HSE06 run on AgZn2Ga in P4/mmm, (110) surface, 4.8 Å film (remark: doubtful: it includes the strain energy of another functional's geometry) finished: surface energy = 0.44 J/m²
MACE-MPA-0 (machine-learned potential) run on Sc5As4Se in Immm, (010) surface, 5.4 Å film finished: surface energy = 0.67 J/m²